DFT results

Compound	System	Theory	Remark	net Ir deposition per ALD cycle at 300 °C [atoms/nm²]
Ir(EtCp)(CO)2/purge/H2O2/purge cycle for thermal ALD of Ir on Ir(111)	doses: 10 Pa for 2 s then 100 Pa for 10 s, with 5 s purges	a mean-field microkinetic model on r2SCAN+rVV10//rev-vdW-DF2 (worse than guessing on published processes)	this model missed its lab check; the precursor already loosens a ligand as it lands; the model has no sink for the precursor's carbon, so any that stays limits growth; self-limited growth, with solid C favoured	0.48